DFT results

crystal  space group  method  bulk resistivity at room temperature [μΩ-cm]  lab value
InZr₃  P6₃/mmc  r2SCAN  55.6  -
Ta  Pm-3n  r2SCAN  82.6  Ta (Im-3m): resistivity 13.1 μΩ cm (293 K)
ordered Zr₃Ga₀.₅Al₀.₅  P-6m2  PBEsol  63.0  -
Cu₂AgNi  I-4m2  PBEsol  2.7  -
CdPt₃  Cmmm  PBEsol  7.0  -
Al₂ZnTi  I4/mmm  r2SCAN  18.5  -
Rh₃Ir  P4/mmm  PBEsol  5.3  -
Nb2GeC MAX phase  P63/mmc  PBEsol  18.9  -